rhombohedral La2CO (R-3m, no. 166) / r²SCAN / D_calc: 6.57 g/cm3 / energy relative to the most stable decomposition products: 82 meV per atom / DOS at E_F: 0.11 per eV per atom
monoclinic PtP2H2 (P21/c, no. 14) / r2SCAN, of the electrons alone, at long wavelengths / optical anisotropy Δn: 0.230 / index of refraction (n): 3.092
Ca2MnAs2 (Cmc21) / HSE06 / calculated minimum direct energy gap: 2.05 eV
tetragonal BaSmNi2O6 (P4/mmm, no. 123) / r²SCAN / atomic volume: 11 Å³/atom